Simulation summary

- Au impurity in Al at 245 °C and +0.4 GPa: PBEsol barriers and modes in the five-frequency model (remark: positive pressure is hydrostatic tension) common logarithm of the diffusion constant of the solute in cm²/sec -13.61
- Au in Ag at 540 °C: PBEsol barriers and modes in the five-frequency model common logarithm of the diffusion constant of the solute in cm²/sec -13.66